[DFT-r2SCAN] SrY₂Ni₄Ga₂ in C2/m, No. 12: spectral width of the indefinite-permittivity range = 0.00 eV, average interband ε₂ between 800 and 2500 nm = 38
[DFT-r2SCAN] CaMg₆Ga in Amm2, No. 38: spectral width of the indefinite-permittivity range = 0.00 eV, average interband ε₂ between 800 and 2500 nm = 77
[DFT-r2SCAN] YScGa₂ in Amm2, No. 38: spectral width of the indefinite-permittivity range = 0.00 eV, average interband ε₂ between 800 and 2500 nm = 24
[DFT-r2SCAN] DyNi2Ge2 in I4/mmm: spectral width of the indefinite-permittivity range = 0.00 eV, average interband ε₂ between 800 and 2500 nm = 23
[DFT-r2SCAN] CaYPd₂ in P4/mmm, No. 123: spectral width of the indefinite-permittivity range = 0.00 eV, average interband ε₂ between 800 and 2500 nm = 23
[DFT-r2SCAN] Zr₆CoPd₂ in P6̄2m, No. 189: spectral width of the indefinite-permittivity range = 0.00 eV, average interband ε₂ between 800 and 2500 nm = 59
[DFT-r2SCAN] YPt₃P in P4mm, No. 99: spectral width of the indefinite-permittivity range = 0.00 eV, average interband ε₂ between 800 and 2500 nm = 39
[DFT-r2SCAN] Ni₂FeGe in P4/mmm, No. 123: spectral width of the indefinite-permittivity range = 0.00 eV, average interband ε₂ between 800 and 2500 nm = 50